First-principles data

solid Ti(C12H26N2O2)(OiPr)2 (C12H26N2O2 has SMILES CN(CCN(C)CC(C)(C)[O-])CC(C)(C)[O-]), molecular crystal, space group P-1, 2 formula units per primitive cell
functional: PBE0-D4//rev-vdW-DF2
remark: the same calculation in rev-vdW-DF2 missed its lab check on differences between like compounds
E_sub (no ZPE or thermal corrections): 102.0 kJ mol⁻¹
sublimation enthalpy at 298 K from the static energy with a −2RT correction: 97.0 kJ mol⁻¹
change in D4 dispersion energy on sublimation (static, gas minus crystal): 115.2 kJ mol⁻¹

solid Zn(tmeda)(C4H7)2 (C4H7 has SMILES [CH-]=C(C)C), 4 formula units per primitive cell of the P21/c molecular crystal
functional: r2SCAN-D4//rev-vdW-DF2
remark: the same calculation in rev-vdW-DF2 missed its lab check on differences between like compounds
E_sub (no ZPE or thermal corrections): 114.0 kJ mol⁻¹
sublimation enthalpy at 298 K from the static energy with a −2RT correction: 109.1 kJ mol⁻¹
change in D4 dispersion energy on sublimation (static, gas minus crystal): 68.4 kJ mol⁻¹

solid Ru(C12H21O)(C5Me5) (C12H21O has SMILES C=C(C=C([O-])C(C)(C)C)C(C)(C)C), crystalline molecular solid of P212121 symmetry, 4 formula units per primitive unit cell
functional: PBE0-D4//rev-vdW-DF2
remark: the same calculation in rev-vdW-DF2 missed its lab check on differences between like compounds
E_sub (no ZPE or thermal corrections): 100.2 kJ mol⁻¹
sublimation enthalpy at 298 K from the static energy with a −2RT correction: 95.2 kJ mol⁻¹
change in D4 dispersion energy on sublimation (static, gas minus crystal): 121.8 kJ mol⁻¹

solid Ti(C6H7N2)2(NMe2)2 (C6H7N2 has SMILES CN=c1cccc[n-]1), molecular crystal, space group Fdd2, 2 formula units per primitive cell
functional: rev-vdW-DF2
remark: this method missed its lab check on differences between like compounds; this functional's sublimation energies depend on the pseudopotentials
E_sub (no ZPE or thermal corrections): 122.9 kJ mol⁻¹
sublimation enthalpy at 298 K from the static energy with a −2RT correction: 118.0 kJ mol⁻¹
intermolecular cohesive energy (molecules fixed in their crystal conformation): 128.4 kJ mol⁻¹
monomer relaxation energy E(optimized) − E(crystal geometry): -5.4 kJ mol⁻¹

solid BBr3, molecular crystal, space group P63/m, 2 formula units per primitive cell
functional: rev-vdW-DF2
remark: this method missed its lab check on differences between like compounds; this functional's sublimation energies depend on the pseudopotentials
E_sub (no ZPE or thermal corrections): 52.1 kJ mol⁻¹
enthalpy of sublimation at 298 K: 47.2 kJ mol⁻¹
intermolecular cohesive energy (molecules fixed in their crystal conformation): 52.1 kJ mol⁻¹
monomer relaxation energy E(optimized) − E(crystal geometry): 0.0 kJ mol⁻¹

sublimation 1/2 Ti2(C4H11N)4(NtBu)2Cl4(s) → TiC12Cl2H31N3(g) (C4H11N has SMILES CC(C)(C)N), 2 formula units per primitive cell of the P21/c molecular crystal
functional: rev-vdW-DF2
remark: this method missed its lab check on differences between like compounds; this functional's sublimation energies depend on the pseudopotentials
E_sub (no ZPE or thermal corrections): 177.0 kJ mol⁻¹
sublimation enthalpy at 298 K from the static energy with a −2RT correction: 172.0 kJ mol⁻¹

sublimation 1/2 Zn2(C7H12NS2)4(s) → ZnC14H24N2S4(g) (C7H12NS2 has SMILES S=C([S-])N1CCCCCC1), 2 formula units per primitive cell of the P21/c molecular crystal
functional: rev-vdW-DF2
remark: this method missed its lab check on differences between like compounds; this functional's sublimation energies depend on the pseudopotentials
E_sub (no ZPE or thermal corrections): 183.9 kJ mol⁻¹
sublimation enthalpy at 298 K from the static energy with a −2RT correction: 179.0 kJ mol⁻¹

sublimation 1/2 Cu2(C9H18N2)2(OtBu)2(s) → CuC13H27N2O(g) (C9H18N2 has SMILES CC(C)N1[C-]=[N+](C(C)C)CC1), 2 formula units per primitive cell of the P21/c molecular crystal
functional: r2SCAN-D4//rev-vdW-DF2
remark: the same calculation in rev-vdW-DF2 missed its lab check on differences between like compounds
E_sub (no ZPE or thermal corrections): 138.9 kJ mol⁻¹
sublimation enthalpy at 298 K from the static energy with a −2RT correction: 134.0 kJ mol⁻¹

sublimation 1/2 Ga2(C8H14BO)2(tBu)4(s) → GaBC16H32O(g) (C8H14BO has SMILES [O-]B1C2CCCC1CCC2), molecular crystal, space group P1, 1 formula unit per primitive cell
functional: rev-vdW-DF2
remark: this method missed its lab check on differences between like compounds; this functional's sublimation energies depend on the pseudopotentials
E_sub (no ZPE or thermal corrections): 170.7 kJ mol⁻¹
sublimation enthalpy at 298 K from the static energy with a −2RT correction: 165.7 kJ mol⁻¹

sublimation 1/2 Al2(C6H14NO)2(Me)4(s) → AlC8H20NO(g) (C6H14NO has SMILES CNCC(C)(C)C[O-]), 2 formula units per primitive cell of the P21/c molecular crystal
functional: r2SCAN+rVV10//rev-vdW-DF2
remark: the same calculation in rev-vdW-DF2 missed its lab check on differences between like compounds
E_sub (no ZPE or thermal corrections): 140.9 kJ mol⁻¹
sublimation enthalpy at 298 K from the static energy with a −2RT correction: 135.9 kJ mol⁻¹

solid Pd(C9H5F5NO)2 (C9H5F5NO has SMILES [O-]C(=Cc1ccccn1)C(F)(F)C(F)(F)F), 2 formula units per primitive cell of the P21/c molecular crystal
functional: r2SCAN+rVV10//rev-vdW-DF2
remark: the same calculation in rev-vdW-DF2 missed its lab check on differences between like compounds
E_sub (no ZPE or thermal corrections): 178.2 kJ mol⁻¹
sublimation enthalpy at 298 K from the static energy with a −2RT correction: 173.3 kJ mol⁻¹

solid Sr(C9H10BN6)2 (C9H10BN6 has SMILES c1cnn([BH-](n2cccn2)n2cccn2)c1), 4 formula units per primitive cell of the P21/c molecular crystal
functional: r2SCAN-D4//rev-vdW-DF2
remark: the same calculation in rev-vdW-DF2 missed its lab check on differences between like compounds
E_sub (no ZPE or thermal corrections): 155.9 kJ mol⁻¹
sublimation enthalpy at 298 K from the static energy with a −2RT correction: 150.9 kJ mol⁻¹
change in D4 dispersion energy on sublimation (static, gas minus crystal): 101.4 kJ mol⁻¹

solid-to-gas transition 2 ZnCl₂ → Zn₂Cl₄, framework structure, space group I-42d, 2 formula units per primitive cell
functional: rev-vdW-DF2
remark: this method missed its lab check on differences between like compounds; this functional's sublimation energies depend on the pseudopotentials
E_sub (no ZPE or thermal corrections): 190.2 kJ mol⁻¹
enthalpy of sublimation at 298 K: 185.3 kJ mol⁻¹

sublimation Zn2(C10H14NO)2(Et)2(s) → Zn2(C10H14NO)2(Et)2(g) (C10H14NO has SMILES Cc1cccc(CC(C)(C)[O-])n1), molecular crystal, space group P1, 1 formula unit per primitive cell
functional: rev-vdW-DF2
remark: this method missed its lab check on differences between like compounds; this functional's sublimation energies depend on the pseudopotentials
E_sub (no ZPE or thermal corrections): 168.9 kJ mol⁻¹
sublimation enthalpy at 298 K from the static energy with a −2RT correction: 163.9 kJ mol⁻¹
intermolecular cohesive energy (molecules fixed in their crystal conformation): 179.2 kJ mol⁻¹
monomer relaxation energy E(optimized) − E(crystal geometry): -10.3 kJ mol⁻¹

sublimation In2(dmae)2(Me)4(s) → In2(dmae)2(Me)4(g), molecular crystal, space group Pccn, 4 formula units per primitive cell
functional: PBE0-D4//rev-vdW-DF2
remark: the same calculation in rev-vdW-DF2 missed its lab check on differences between like compounds
E_sub (no ZPE or thermal corrections): 107.8 kJ mol⁻¹
sublimation enthalpy at 298 K from the static energy with a −2RT correction: 102.9 kJ mol⁻¹
change in D4 dispersion energy on sublimation (static, gas minus crystal): 115.8 kJ mol⁻¹

solid Hf(C5Me5)(BH4)2Cl, molecular solid, P21/c, 4 f.u. per primitive cell, assumed isostructural with the zirconium analogue
functional: PBE0-D4//rev-vdW-DF2
remark: the same calculation in rev-vdW-DF2 missed its lab check on differences between like compounds
E_sub (no ZPE or thermal corrections): 91.3 kJ mol⁻¹
sublimation enthalpy at 298 K from the static energy with a −2RT correction: 86.3 kJ mol⁻¹
change in D4 dispersion energy on sublimation (static, gas minus crystal): 92.9 kJ mol⁻¹

sublimation 1/2 Ga2(OSiMe3)2Cl4(s) → GaC3Cl2H9OSi(g), molecular solid, P21/c, 2 f.u. per primitive cell, assumed isostructural with the aluminum analogue
functional: r2SCAN+rVV10//rev-vdW-DF2
remark: the same calculation in rev-vdW-DF2 missed its lab check on differences between like compounds
E_sub (no ZPE or thermal corrections): 175.9 kJ mol⁻¹
enthalpy of sublimation at 298 K: 170.7 kJ mol⁻¹

solid Sn(StBu)4, 2 formula units per primitive cell of the P4̄21c molecular crystal
functional: r2SCAN+rVV10//rev-vdW-DF2
remark: the same calculation in rev-vdW-DF2 missed its lab check on differences between like compounds
E_sub (no ZPE or thermal corrections): 136.8 kJ mol⁻¹
enthalpy of sublimation at 298 K: 133.3 kJ mol⁻¹

bulk solid Si₂I₆, Pnma molecular crystal, 4 f.u. per primitive cell
functional: r2SCAN-D4//rev-vdW-DF2
remark: the same calculation in rev-vdW-DF2 missed its lab check on differences between like compounds
E_sub (no ZPE or thermal corrections): 90.7 kJ mol⁻¹
enthalpy of sublimation at 298 K: 85.8 kJ mol⁻¹
change in D4 dispersion energy on sublimation (static, gas minus crystal): 61.1 kJ mol⁻¹

solid Ru(C5H7O3)3 (C5H7O3 has SMILES COC(=O)C=C(C)[O-]), molecular crystal, space group P-1, 2 formula units per primitive cell, hypothetical packing copied from the Al analogue
functional: rev-vdW-DF2
remark: this method missed its lab check on differences between like compounds; this functional's sublimation energies depend on the pseudopotentials
E_sub (no ZPE or thermal corrections): 145.4 kJ mol⁻¹
sublimation enthalpy at 298 K from the static energy with a −2RT correction: 140.5 kJ mol⁻¹
intermolecular cohesive energy (molecules fixed in their crystal conformation): 152.5 kJ mol⁻¹
monomer relaxation energy E(optimized) − E(crystal geometry): -7.1 kJ mol⁻¹

solid In(CH2tBu)2(acac) (CH2tBu has SMILES CC(C)(C)[CH2-]), 2 formula units per primitive cell of the P1̄ molecular crystal
functional: r2SCAN+rVV10//rev-vdW-DF2
remark: the same calculation in rev-vdW-DF2 missed its lab check on differences between like compounds
E_sub (no ZPE or thermal corrections): 129.8 kJ mol⁻¹
enthalpy of sublimation at 298 K: 124.9 kJ mol⁻¹

solid-state Ga(C₅H₁₁N)Cl₃ whose C₅H₁₁N unit is written C₁CCNCC₁ in SMILES, 2 formula units per primitive cell of the P1̄ molecular crystal
functional: PBE0-D4//rev-vdW-DF2
remark: the same calculation in rev-vdW-DF2 missed its lab check on differences between like compounds
E_sub (no ZPE or thermal corrections): 113.6 kJ mol⁻¹
enthalpy of sublimation at 298 K: 109.2 kJ mol⁻¹
change in D4 dispersion energy on sublimation (static, gas minus crystal): 85.3 kJ mol⁻¹

solid Zr(C11H19O4)2(OtBu)2 (C11H19O4 has SMILES CC(C)(C)OC(=O)C=C([O-])OC(C)(C)C), molecular crystal, space group P-1, 4 formula units per primitive cell, an ordered model of a disordered crystal
functional: r2SCAN-D4//rev-vdW-DF2
remark: the same calculation in rev-vdW-DF2 missed its lab check on differences between like compounds
E_sub (no ZPE or thermal corrections): 138.2 kJ mol⁻¹
sublimation enthalpy at 298 K from the static energy with a −2RT correction: 133.2 kJ mol⁻¹
change in D4 dispersion energy on sublimation (static, gas minus crystal): 101.4 kJ mol⁻¹

solid Hf(C13H21)(Me)3 (C13H21 has SMILES CC(C)(C)c1cc[c-](C(C)(C)C)c1), 4 formula units per primitive cell of the P21/c molecular crystal
functional: rev-vdW-DF2
remark: this method missed its lab check on differences between like compounds; this functional's sublimation energies depend on the pseudopotentials
E_sub (no ZPE or thermal corrections): 101.9 kJ mol⁻¹
sublimation enthalpy at 298 K from the static energy with a −2RT correction: 96.9 kJ mol⁻¹
intermolecular cohesive energy (molecules fixed in their crystal conformation): 107.0 kJ mol⁻¹
monomer relaxation energy E(optimized) − E(crystal geometry): -5.1 kJ mol⁻¹